Simulation summary

Compound & Symmetry & System & Functional & Remark & Result \\
\hline
LaPbSbO₆ & P312, #149 & pressurized to 20 GPa & DFT (PBEsol) & - & lowest optical phonon at the zone centre (negative if imaginary) -90.68 cm⁻¹; mean electronic relative permittivity 4.471; long-wavelength refractive index (mean over directions) 2.115; birefringence (extraordinary less ordinary index) -0.148 \\
Mg₂NiO₃ & Immm, #71 & -1% [100] uniaxial strain & OFR2 & - & magnetic moment 0.00 μB per atom \\
indium nitride & P6̄m2, #187 & - & HSE06 hybrid DFT & - & density of states within about 0.2 eV of the Fermi level 0.056 states/eV per atom \\
In4NSb3 & R3m & - & r2SCAN meta-GGA & - & volume 30.0 Å³ per atom \\
strontium hexafluorogermanate & Fm3̄m, #225 & +2.4% (111) biaxial strain & DFT (PBEsol) & - & energy relative to the unstrained cell 2.429 meV/atom; mean in-plane stress, positive in tension 0.889 GPa \\
antiperovskite Co₃MgC & - & - & OFR2 & doubtful: the result may have an error that comes from the set-up or the analysis & density of states within about 0.4 eV of the Fermi level 0.684 states/eV per atom; spin polarisation near the Fermi level -20.56 % \\
cupric oxide & P4₂/mmc, #131 & - & r2SCAN meta-GGA & - & lowest optical phonon at the zone centre (negative if imaginary) 177.4 cm⁻¹ \\
Ga2BP3 & Cmc21 & +1.5% uniaxial strain along [010] & r2SCAN meta-GGA & - & lattice constant a 10.85 Å; lattice constant b 6.373 Å; lattice constant c 5.943 Å; density 3.932 g/cm³; mean distance to the nearest neighbour 2.112 Å; shortest distance from P to its first shell of neighbours 1.989 Å \\
CsRb₃S₂ & P4̄m2, #115 & - & DFT (PBEsol) & - & volume 39.0 Å³ per atom \\
LaRhGe₃ & I4mm, #107 & - & HSE06 hybrid DFT & - & lowest optical phonon at the zone centre (negative if imaginary) 103.6 cm⁻¹ \\
CaNiAsN & P4/nmm & - & PET-OMat-S (machine-learned potential) & - & shear modulus (Hill average) 44.12 GPa; Young's modulus (Hill average) 116.3 GPa; elastic constant C11 148.5 GPa; elastic constant C12 66.45 GPa; elastic constant C13 85.18 GPa; elastic constant C33 213.7 GPa \\
NaKBr₂ & Fm3̄m, #225 & - & mTASK & - & calculated band gap 8.14 eV \\